Calculated properties

We ran DFT (PBEsol) on monoclinic Hf₂Se₃ (Cc) and found that its DOS near E_F (about ±0.4 eV) is 0.414 states/eV per atom.
When the point defect Pb_Ag in orthorhombic SnAg₂Ba₅ (Fmmm) (1 in 8) is calculated with HSE06 hybrid DFT, the DOS near E_F (about ±0.4 eV) is 0.768 states/eV per atom.
When a neutral Rb interstitial in Rb2LiCdF6 (Fm-3m) (40-atom cell) is calculated with DFT-LDA (remark: doubtful: the average over energy may be far from the value at the Fermi level itself, and can even change the other way), the DOS near E_F (about ±0.4 eV) is 0.532 states/eV per atom.
We ran HSE06 hybrid DFT on Fe substituting for Al in Ti2AlC MAX phase (P63/mmc) (1 in 8) and found that its DOS near E_F (about ±0.4 eV) is 0.364 states/eV per atom, its spin polarization P close to the Fermi level is -5.80 %, its total spin moment per cell is 3.362 μ_B and its maximum spin magnetic moment on a single atom is 3.373 μ_B.
We ran DFT (PBEsol) on the point defect Hf_Y in orthorhombic Zn₂Ni₃Y (Cmmm) (1 in 6) and found that its DOS near E_F (about ±0.4 eV) is 0.633 states/eV per atom.
When trigonal RhYMg (P31m) is calculated with r2SCAN+D3(BJ)-ATM+SOC, the DOS near E_F (about ±0.4 eV) is 0.523 states/eV per atom.
When Zn substituting for Pd (site 1 of 4) in YNb2Pd9 (I4/mmm) (1 in 18) is calculated with r2SCAN meta-GGA, the DOS near E_F (about ±0.4 eV) is 0.428 states/eV per atom.
We ran DFT (PBEsol) on Al substituting for Ga (next to 6 Ga, 3 Nb and 3 V) in Nb3VGa2C2 (P3m1) (1 in 8) and found that its DOS near E_F (about ±0.4 eV) is 0.447 states/eV per atom.